KBaBi(BO3)2 (space group C2/m); r²SCAN+rVV10; atomic volume 14.2 Å^3/atom
tetragonal Hg3GeP2Se2 (space group P-4m2, no. 115); r2SCAN; atomic volume 25.8 Å^3/atom